Calculations on BiLi₂Se₂Br in P-3m1 with DFT (PBEsol) yield an enthalpy of formation of -0.99 eV per atom.
Calculations on Zn₂Lu in Imma with DFT (r2SCAN) yield a V/N of 18.5 A^3/atom.